Calculated properties

crystal & space group & case & method & remark & result \\
\hline
oxygen vacancy near the interface between amorphous Al$_2$O$_3$ and ZnO(11$\bar{2}$0) & - & interface 2, depth 1.3 Å into a-Al$_2$O$_3$, CN(Al) = 2, CN(Zn) = 1 & r²SCAN & one site in one model; one charge is only metastable; a lower structure may be missing; the same calculation in HSE06 missed its lab check & transition level above valence band of ZnO (+2/0) 2.58 eV \\
α-quartz silicon dioxide & - & vacancy-Ge pair (Vac$_\text{O}$–Ge$_\text{Si}$), N↑ − N↓ equivalent to 1 μB at q = +1 and 0 μB at q = 0, higher-lying local minimum at q = +1 & HSE06 + one-dimensional multiphonon theory & one charge is never the lowest (negative U); the carrier changes its orbital on the way; from an extrapolated curve; such values missed their lab check badly, and real capture can be far faster & direct multiphonon capture cross-section at 300 K (hole capture at charge 0) 7.5e-16 cm²; direct multiphonon capture cross-section at 150 K (hole capture at charge 0) 1e-15 cm²; direct multiphonon capture cross-section at 450 K (hole capture at charge 0) 6.5e-16 cm²; direct multiphonon capture coefficient at 300 K (hole capture at charge 0) 4.3e-09 cm³/s; activation energy of the capture cross-section near 300 K (hole capture at charge 0) -0.01 eV \\
cobalt metal & No. 225 & adsorbed N* on the (111) facet, N in a mid-terrace fcc site on unreconstructed vicinal (332), coordinated to 3 terrace Co, close-packed B-type steps (triangular microfacet), terrace width 11.3 Å, one N per 7.3 Å of step & PBEsol & - & magnetic moment of N 0.1 μB \\
wurtzite GaN alloyed with Sr and Sn at 16.7% and 16.7% of the cation sites, respectively & - & fully relaxed, single Ga$_{32}$Sr$_8$Sn$_8$N$_{48}$ SQS, single domain & r²SCAN+rVV10 & this method missed its lab check; the gap is narrow, which makes responses unsure; linear only in small strains; functionals disagree widely & piezoelectric constant d33 3.4 pm/V; piezoelectric constant d33,f of a clamped film (along c) 1.35 pm/V \\
AlN(10$\bar{1}$0) passivated with one NH$_2$ group per top-layer Al and one H atom per top-layer N & - & reaction N-H* + AlH3(NMe3) → N-AlH2(NMe3)* + H2 (first ligand exchange), 0.93 nm² surface cell & HSE06-D3(BJ)//r²SCAN+rVV10 & - & calculated gap of the thin slab with its surface states (before the step) 4.89 eV; highest occupied level of the slab (before the step, relative to vacuum) -5.95 eV; lowest unoccupied level of the slab (before the step, relative to vacuum) -1.06 eV \\
Ag on Ru's site in amorphous Ru50Ti50 & - & mean over sites & r²SCAN & not checked against measurements; a learned potential made the glass; sites were chosen for an easy hop of the host's atom & binding energy to a neighbouring Ru vacancy (positive if they attract) 0.05 eV \\
interstitial H near the interface of HfO2 on In-terminated InP(001) & - & 4.5 Å into the InP from interface 2, the lower cation-terminated (001) face of InP against HfO2, bonded to 1 H at charge +1, bonded to 1 In at charge -1 & HSE06 & one site in one model; one charge is only metastable; the defect moves or rebonds away from this site; its depth differs with its charge; this method missed its lab check; includes rebonding & vertical level above valence band of InP (charge 0 to +1) 0.93 eV; relaxation energy after the vertical transition (charge 0 to +1) 2.20 eV; mass-weighted displacement ΔQ between the charge states (+1/0) 18.4 amu^½ Å \\
zincblende indium(III) phosphide & - & vacancy-Be pair (Vac$_\text{P}$–Be$_\text{In}$), charge 0, Cs symmetry, local vibrational mode: the 3rd highest of 9 & r²SCAN & less sure, as it changed much with one k-point; may lie within the host's longitudinal optical band & share of the mode's kinetic energy (on a nearby P, the 3rd highest in share of 3 such) 0.06 \\
splitting of surface-bound TiBr$_4$ into adsorbed TiBr$_3$ and one bromine adatom on the aluminum-terminated (110) face of Al$_3$Ti precovered with 17.1 hydrogen atoms per square nanometer & - & 1.4 nm² surface supercell & harmonic transition-state theory on RPBE//rev-vdW-DF2 & the layer rearranges into a higher form than its reference, and a lower one may exist; the search may have missed a lower arrangement of the layer; may be too fast, as any rise to the separated fragments isn't counted & log10 of the forward rate constant in s⁻¹ (200 °C) 4.9; log10 of the forward rate constant in s⁻¹ (300 °C) 6.3; log10 of the forward rate constant in s⁻¹ (400 °C) 7.2 \\
wurtzite beryllia & No. 186 & Vac$_\text{Be}$-mediated Mg$_\text{Be}$ diffusion, path: the lowest for long-range travel within one plane, charge -2 & r²SCAN & not checked against measurements & migration barrier 1.72 eV \\
WC & P-6m2 & dissolved Bi, rich limits set by the pure elements or spontaneous vacancies, ignoring other compounds & PBEsol on r²SCAN geometries & the same calculation in r2SCAN missed its lab check & equilibrium activation energy of diffusion by W vacancies, from its most stable site (W-rich) 10.04 eV; equilibrium activation energy of diffusion by C vacancies, from its most stable site (W-rich) 8.75 eV; equilibrium activation energy of diffusion by W vacancies, from its most stable site (C-rich) 9.55 eV; equilibrium activation energy of diffusion by C vacancies, from its most stable site (C-rich) 10.22 eV \\
an As vacancy near the interface of Al2O3 on In0.5Ga0.5As(110) & - & 9.1 Å into the In0.5Ga0.5As from interface 2, the lower (110) face of In0.5Ga0.5As against Al2O3, at a site bonded to 2 Ga + 2 In & HSE06 & one site in one model; one charge is only metastable; the defect moves or rebonds away from this site; this method missed its lab check & transition level above valence band of In0.5Ga0.5As (-1/-3) 1.11 eV; transition level below conduction band of In0.5Ga0.5As (-1/-3) -0.59 eV; transition level above valence band of amorphous Al2O3 (-1/-3) 4.48 eV; transition level below conduction band of amorphous Al2O3 (-1/-3) 0.96 eV; transition level above valence band of In0.5Ga0.5As (-2/-3) 1.03 eV; transition level below conduction band of In0.5Ga0.5As (-2/-3) -0.51 eV \\
encounter complex in the gas-phase protolytic reaction of RuOF$_4$ with H$_2$O$_2$ yielding RuO(OOH)F$_3$ and HF & - & singlet state & ωB97M-V//ωB97X-D3(BJ) (ωB97X-V for some structures) & not checked against measurements & enthalpy at 298 K relative to the separated reactants -50.5 kJ/mol \\
amorphous In-Zn-O with In:Zn = 1:2 & - & Zn atom (bonded to 3 O and 1 H; to 4 O without the defect; 1.72 Å from the defect) at an O vacancy holding one H (charge +1; as H on metal; the missing O was bonded to 1 In and 3 Zn; nearest metals Zn at 1.9 Å, Zn at 1.9 Å, In at 2.4 Å, Zn at 2.8 Å and In at 3.0 Å) & r²SCAN & not checked against measurements; a learned potential made the glass; includes a lasting rearrangement of the glass; without the cell's charged background, about 0.2 eV higher per unit of positive charge; with the core hole its sign may differ & initial-state Zn 1s binding-energy shift (relative to its element's mean in the defect-free film) 0.66 eV; initial-state Zn 1s binding-energy shift (relative to the same atom without the defect) 0.39 eV \\
amorphous Ga-Zn-O with Ga:Zn = 1:1 & - & O vacancy (charge +1; the missing O was bonded to 2 Ga and 1 Zn; nearest metals Ga at 1.8 Å, Zn at 2.2 Å, Ga at 2.9 Å, Zn at 2.9 Å and Ga at 3.2 Å) & HSE06 & not checked against measurements; a learned potential made the glass & energy relative to the mean of the two neighbouring charge states (positive if this form is never stable) 1.72 eV \\
cubic yttrium(III) oxide & No. 206 & Sb dopant on an Y site, 6-fold O-coordinated Y site, mean distance 2.28 Å, total magnetic moment 1 μB for q = -1 and 0 μB for q = -2 & HSE06 & one charge is never the lowest (negative U) & transition level above valence band (-1/-2) 4.20 eV; transition level below conduction band (-1/-2) 1.45 eV \\